First-principles data

ωB97M-V without VV10//ωB97X-D3(BJ) predicts that gaseous Zn(OSiH3) (name: (siloxo)zinc) (remark: not checked against measurements) has an average static electronic dipole polarizability of 9.34 Å3.